First-principles data

| compound | space group | system | functional | remark | result |
|---|---|---|---|---|---|
| Mg6Sn5Bi | C2/m, monoclinic | V_{Sn}^{×} center (site 1 of 3), supercell size: 24 atoms, reference: pure elements | r²SCAN | - | defect formation energy 0.40 eV |
| Sc5Co | C2/m, monoclinic | (100) surface, 5.1 Å slab | PBEsol+DMFT | - | largest lasting moment of a d shell in the paramagnet 0.212 μB; largest instantaneous moment of a d shell 1.446 μB; mass enhancement of the quasiparticles 1.053 |
| In3GaAl3N7 | Cm, monoclinic | Cd_{In} center (site 1 of 3), on 1 of 6 sublattice sites | TASK | doubtful: the moment doesn't fit the electron count, so bands are partly filled on this k-mesh | net spin moment of the cell 0.810 μB; largest spin moment on one atom 0.233 μB |
| Ta7NbC4 | P3m1 | neutral Ta vacancy (site 2 of 7), 48-atom cell, from the pure elements | r²SCAN | - | defect formation energy 5.32 eV |
| Zr4Ta2NiGe2 | Amm2 | - | OFR2 | doubtful: it includes the strain energy of another functional's geometry | energy of mixing from Zr6NiGe2 and Ta6NiGe2 in the P-62m structure 75.16 meV/atom |
| K2CuNbSe4 | Fddd, orthorhombic | (010) surface, 13.4 Å slab | HISS | doubtful: it includes the strain energy of another functional's geometry | surface energy 0.19 J/m² |
| HoAg2In | Fm-3m | Mg substituting for In, 1 in 8 | MS0 | doubtful: it includes the strain energy of another functional's geometry | substitution energy -2.97 eV |
| Zr6AuSn | Pm-3, cubic | Bi_{Sn} center, on 1 of 4 sublattice sites | r²SCAN+SOC | - | substitution energy 0.70 eV |
| Ba2TlPCl2 | P-6m2, hexagonal | (11-20) surface, 6.6 Å slab | PBE0@PBE | - | ionization potential 3.41 eV |
| MgCeNi4 | F-43m | Ca substituting for Mg, 1 in 8 | GGA-PBEsol | doubtful: the moment doesn't fit the electron count, so bands are partly filled on this k-mesh | net spin moment of the cell 1.069 μB; largest spin moment on one atom 0.054 μB |
| MoPtNi2 | Pnma, orthorhombic | - | r²SCAN | - | lattice constant a 9.260 Å; lattice constant b 4.302 Å; lattice constant c 5.151 Å |
| CuAsSe2 | Pnma, orthorhombic | - | DFT-LDA | doubtful: the gap is so narrow that the bands may be inverted | hole mass (harmonic mean over directions) 0.270 m_e |
| Ir4RhAl5 | P4/mmm | (110) surface, 8.5 Å film | GGA-PBEsol | - | density of states within about 0.2 eV of the Fermi level 0.416 states/eV per atom |
| Pd5Ni | R32, rhombohedral | - | GAM | - | net moment 0.43 μB per atom |
| Hf3ZrPt4Al2Bi2 | C2 | - | vdW-DF | doubtful: it includes the strain energy of another functional's geometry | energy of formation -0.81 eV per atom |
| LaPdSi | I41md | - | r²SCAN | - | lattice constant a 4.280 Å; lattice constant c 14.68 Å; density 6.752 g/cm³; mean distance to the nearest neighbour 2.710 Å; shortest distance between two atoms 2.457 Å |
| La2RhAu3Zn4 | P-4m2, tetragonal | Rh_{Au}^{×} center (5-fold site), supercell size: 30 atoms, reference: pure elements | MACE-MPA-0 (machine-learned potential) | doubtful: it relaxed to a cell whose proportions differ from the given one's by over 8% | defect formation energy 0.07 eV |
| ordered AgAlS0.5Te1.5 | C2, monoclinic | - | DFT-LDA | - | mean electron mass 0.15 electron masses |
| Y4InS2 | P21/m, monoclinic | - | HSE | - | density of states within about 0.4 eV of the Fermi level 0.497 states/eV per atom |
| LiSrBi | P4/nmm, tetragonal | - | AM05 | - | elastic constant C44 22.41 GPa; Poisson's ratio (Hill average) 0.205; longitudinal speed of sound in a polycrystal 3.212 km/s; transverse speed of sound in a polycrystal 1.956 km/s; elastic Debye temperature 209.2 K |
| Heusler LiNi2Ge | - | V_{Ge}^{×} center, 32-atom simulation cell | GGA-PBEsol | - | density of states within about 0.4 eV of the Fermi level 0.576 states/eV per atom |
| A15 Nb3Au | - | Zr_{Au} center, 25% Zr-doped | GGA-PBEsol | - | density of states within about 0.4 eV of the Fermi level 1.068 states/eV per atom |
| NiAuSn4 | P4/mmm, tetragonal | (101) surface, 11.2 Å slab | r²SCAN | - | work function 4.27 eV |
| BaZnO2 | Pna21, orthorhombic | (010) surface, 11.0 Å slab | MACE-MPA-0+D3(BJ) (machine-learned potential) | - | surface energy 0.71 J/m² |